{"compound": "the gas-phase dissociation ScH2(OH)⁺ (rearranged) → ScH2⁺ + OH", "method": "ωB97M-V//ωB97X-D3(BJ)", "remark": "not checked against measurements; a ground state's spin is unsure", "reaction energy for dissociation at 0 K [eV]": 5.09}
{"compound": "aqueous cleavage of the Si-O bond of SiF-O at a corner of the cube Si8O12, whose other corners bear H (a cluster model of SiO2) by water", "system": "3 further explicit waters, in pure water, associative path", "method": "PBE0-D3(BJ)/SMD//B3LYP-D4", "remark": "this method missed its lab check", "activation free energy at 25 °C (largest rise from the reactants or any earlier minimum) [kJ mol⁻¹]": 64.3, "log10 of the pseudo-first-order Eyring rate constant per bond in s⁻¹ at 25 °C in pure water": 1.5}
{"compound": "gaseous ZnCl2(PH3)", "system": "name: dichloro(phosphine)zinc", "method": "B2GP-PLYP-D3(BJ)//ωB97X-D3(BJ)", "remark": "not checked against measurements", "vertical ionization energy [eV]": 10.30, "electron affinity (adiabatic, anion in loosely held pieces) [eV]": 0.80, "anion vertical detachment energy (anion consists of loosely bound fragments) [eV]": 2.51}
{"compound": "gas-phase reaction SiHCl3 + NH3 → SiHCl2(NH2) + HCl", "method": "transition-state theory on r2SCAN-D4//PBE0-D3(BJ)", "remark": "not checked against measurements; the barrier from the reactants' complex may be much higher", "log10 k_eff (s⁻¹) per molecule at 100 Pa co-reactant pressure and 200 °C": -2.5, "log10 k_eff (s⁻¹) per molecule at 100 Pa co-reactant pressure and 300 °C": -1.6, "log10 k_eff (s⁻¹) per molecule at 100 Pa co-reactant pressure and 400 °C": -1.0}
{"compound": "O-covered Ge(100) at 18.8 O atoms/nm², starting from the clean p(2×2) buckled-dimer surface", "system": "reaction 1/2 O2(g) → O(surface), 1.28 nm² cell", "method": "r2SCAN+rVV10", "remark": "this method missed its lab check on metals; a rebuilt layer, which a real surface needn't reach", "avg. reaction energy, zero to current coverage [eV]": -2.74, "coverage-averaged reaction energy, 12.5 nm⁻² → this coverage [eV]": -2.65}
{"compound": "gas-phase ion-pair formation e⁻ + C2H3F → CHF=CH⁺ (rearranged) + H⁻ + e⁻", "system": "parent molecule: fluoroethylene", "method": "CCSD(T)//ωB97X-D3(BJ)", "remark": "not checked against measurements", "thermochemical threshold at 0 K [eV]": 12.88}
{"compound": "5-fold site of α-AlF₃(01-12)", "system": "reaction AlI* + F* + HI(g) → AlI2* + HF(g) at a top Al atom (originally bonded to 5 F), 1.92 nm² cell", "method": "rev-vdW-DF2//r2SCAN+rVV10", "remark": "not checked against measurements; a state may be metastable", "reaction energy of ligand uptake [eV]": 1.24}
{"compound": "Mo(110) (clean surface)", "system": "reaction MoO2Cl2 → MoO2Cl* + Cl* at a full inhibitor layer of CF3COOH (bound by CF3COOH → C2OF3* + O* + ½ H2; 3.9 per nm²), 1.54 nm² cell, gas at 10 Pa", "method": "transition-state theory on r2SCAN+rVV10", "remark": "not checked against measurements; the product can fall back, so it assumes a further step that takes 1 s; with estimated vibrations", "common logarithm of the net per-site reaction rate in s⁻¹ at 250 °C, competition from other reactions ignored": -11.2, "common logarithm of the net per-site reaction rate in s⁻¹ at 400 °C, competition from other reactions ignored": -9.2, "common logarithm of the net per-site reaction rate in s⁻¹ at 550 °C, competition from other reactions ignored": -10.0}
{"compound": "amorphous In2O3", "system": "In atom (with a share of the trapped electrons; neighbours O at 2.10, 2.17, 2.25, 2.28 and 2.37 Å; nearest metal In at 2.94 Å; 5.31 Å from the defect) at interstitial H (charge -1; as a hydroxyl; nearest metals In at 2.5 Å, In at 2.5 Å, In at 2.6 Å, In at 2.8 Å and In at 2.8 Å)", "method": "r2SCAN ΔSCF", "remark": "not checked against measurements; a learned potential made the glass; it may ionize in a larger cell; metals trap two of the electrons, and in HSE06 such forms are almost never as stable as charge +1; includes a lasting rearrangement of the glass; without the cell's charged background, about 0.2 eV higher per unit of positive charge", "ΔBE(In 3d) relative to the In mean in the defect-free film [eV]": -0.55}
{"compound": "a-InGaZnO (In:Ga:Zn = 1:1:4)", "system": "12 In atoms, defect-free, quenched sample 1", "method": "DFT-r2SCAN", "remark": "not checked against measurements; a learned potential made the glass", "initial-state ΔBE(In 1s), avg. of the 9 atoms bonded to 5 O vs. avg. of all In [eV]": -0.04}
{"compound": "4H-SiC (000-1) surface with the remaining sites H-covered", "system": "reaction C3H8(g) → CH(CH3)2* + H* (dissociative adsorption) at two neighbouring top atoms (bare C and bare C), 0.98 nm² cell", "method": "r2SCAN+rVV10", "remark": "not checked against measurements", "binding energy before reaction (negative if bound) [eV]": -0.32, "energy of reaction, from isolated reactants to product [eV]": -2.92}
{"compound": "the asymmetric 50.1° grain boundary (2 -3 0)/(-2 8 -7) (Σ39) in bcc W", "method": "DFT-r2SCAN", "remark": "not checked against measurements", "GB energy [J m-2]": 2.84}
{"compound": "monoclinic HfO₂", "space_group": "P2₁/c", "system": "Hfᵢ, net spin 0 μB at charge 0 and 1 μB at charge -1", "method": "DD-r2SCAN", "(0/−) thermodynamic transition level above the valence band edge [eV]": 5.69, "(0/−) thermodynamic transition level below the conduction band edge [eV]": 0.89}
{"compound": "T-phase (P4mm) PbTiO₃ (001) layer between two grounded Pt (001) contacts", "system": "17 cation planes thick, ending in TiO2, fcc Pt strained to fit the film, abrupt single-domain model, with Sn in place of all the outermost cations at its top interface, polarized away from the top interface", "method": "r2SCAN+rVV10", "remark": "not checked against measurements", "out-of-plane electric field E_film (negative if opposed to the polarization P) [MV/cm]": -0.5}
{"compound": "the gas-phase dissociative electron attachment e⁻ + SiH(NHtBu)2 → SiH(NHtBu)⁻ + NHtBu", "method": "PBE0-D3(BJ)//ωB97X-D3(BJ)", "remark": "not checked against measurements", "thermochemical threshold at 0 K [eV]": 2.42}
{"compound": "*Ti(NH₂)Cl₃ + *H → *Ti(NH₂)Cl₂ + *HCl on the mixed N/Ti-terminated TiN(100) surface", "method": "RPBE//rev-vdW-DF2", "remark": "freeing the products takes more than this barrier; only an estimate, as no saddle converged; a reactant or product has no intact minimum", "transition-state energy relative to the separately adsorbed reactants [eV]": 1.98}